r2SCAN run on tetragonal YOF [P4/nmm] finished: bulk elastic modulus = 136 GPa
r2SCAN run on ZrTi3N4 [Pm-3m] finished: bulk elastic modulus = 282 GPa
r²SCAN+D4 run on zirconium(II) chloride [P63/mmc, no. 194] finished: bulk elastic modulus = 34 GPa
r²SCAN+rVV10 run on β-anhydrous magnesium chloride [P-3m1, no. 164] finished: bulk elastic modulus = 24 GPa